Simulation summary

Formula, Space group, Case, Method, Remark, Defect formation enthalpy ΔH_f [eV]
Mg2CdZnTe4, Pmm2, "neutral Zn-on-Te antisite (next to 2 Cd and 2 Mg), 32-atom cell, from the pure elements", r2SCAN, -, 3.81
In9Sn2Bi, "P4/mmm, no. 123", "neutral tin on the indium site (site 1 of 4), 24-atom supercell, referenced to the pure elements", LDA, doubtful: it includes the strain energy of another functional's geometry, 0.11